## InGa3Sb4 in Pmm2, +5.4% shear strain between [001] and [100]
DFT-PBEsol results
strain-induced change in total energy: 9.191 meV per atom
shearing stress (τ): 1.861 GPa

## In₂GaP₃ in P3m1, no. 156
DFT (LDA) results
remark: doubtful: it includes the strain energy of another functional's geometry
enthalpy of formation: -0.25 eV/atom

## TiCo in P4/mmm, no. 123, at a pressure of 9 GPa
EAM (force field) results
V/N: 13.3 Å^3/atom

## 27R-silicon carbide, (0001) plane strained biaxially by -0.5%
DFT-PBEsol results
hole effective mass m_h* harmonically averaged over directions: 0.723 m_e
strain-induced change in total energy: 1.000 meV per atom
mean in-plane stress σ_∥ (positive = tensile): -3.050 GPa
experimental value: unstrained SiC (6H, P63mc): hole mass = 1 m_e

## Cd₃STe₂ in Cm, no. 8, (001) plane strained biaxially by -2.4%
DFT-PBE results
V/N: 31.4 Å^3/atom

## rock-salt indium nitride in Fm3̄m, no. 225, (001) plane strained biaxially by +0.75%
GFN1-xTB (tight binding) results
strain-induced change in total energy: 1.817 meV per atom
mean in-plane stress σ_∥ (positive = tensile): 2.261 GPa

## ordered Sn₀.₅Ge₀.₅ in P6₃mc, no. 186
PET-OMAD-S (machine-learned potential) results
enthalpy of formation: 0.04 eV/atom

## SrFCl in P4/nmm, no. 129, at the lattice parameters of BaFCl
DFT-PBE results
total (electronic + ionic) dielectric constant: 34.5

## Sr₂VTaO₆ in P4/mmm, no. 123
DFT-PBE results
total magnetic moment per atom: 0.20 μB/atom

## SnGe3Se2Te2 in Pm
PBE0@PBE results
calculated direct band gap: 1.412 eV

## Ni2Pt2GeSi3 in Pm, at 5 GPa
DFT-PBEsol results
calculated electronic band gap: 0.00 eV

## iridium monosilicide (IrSi) in F4̄3m, no. 216, at a pressure of 12 GPa
DFT-PBEsol results
electronic density of states near the Fermi level (within about 0.2 eV): 0.342 states/eV per atom
average band velocity magnitude at E_F: 8.972 10⁵ m/s

## Rb5Cl4I in P4/mmm
DFT-PBE results
a-axis lattice constant: 9.680 Å
lattice parameter c: 4.209 Å
density: 2.931 g/cm^3
⟨d_NN⟩: 3.391 Å
shortest bond length from Cl to its first coordination sphere: 3.317 Å
maximum first-shell bond length around chlorine: 4.209 Å

## ordered Ga₀.₇₅Al₀.₂₅N in Pm, no. 6, (001) plane strained biaxially by -1%
PET-OMAD-S (machine-learned potential) results
strain-induced change in total energy: 2.614 meV per atom
mean in-plane stress σ_∥ (positive = tensile): -3.796 GPa

## RuSbAs in Pmn21
DFT-PBE results
remark: doubtful: the gap is so narrow that the bands may be crossed or inverted
calculated direct band gap: 0.446 eV

## CaPbRu2O6 in I-42m, on the lattice of SrPbRu2O6
DFT-PBE results
total magnetic moment per atom: 0.35 μB/atom

## NaCuBr2 in P4/mmm
DFT (LDA) results
remark: doubtful: the gap is so narrow that the bands may be inverted
average electron effective mass: 0.21 m_e

## TaWAl₁₀ in P312, no. 149
DFT-PBEsol results
V/N: 15.5 Å^3/atom

## TaVSe₅ in Cmcm, no. 63, at a pressure of 6 GPa
DFT-r2SCAN results
V/N: 26.7 Å^3/atom

## YHfC₂ in R3̄m, no. 166
PET-MAD-S 1.6 (machine-learned potential) results
bulk elastic modulus: 145 GPa

## Nd₂Mn₆Fe₆P₇ in P6̄, no. 174
DFT-PBE results
V/N: 12.8 Å^3/atom

## ThRu₂ in Fd3̄m, no. 227
DFT-r2SCAN results
bulk elastic modulus: 183 GPa

## zinc-blende aluminum nitride
PET-OMat-S+D3(BJ) (machine-learned potential) results
relative energy vs. the wurtzite polymorph: 21.76 meV per atom

## SnWO₅ in Cc, no. 9
TPSS results
remark: doubtful
average electron effective mass: 1.41 m_e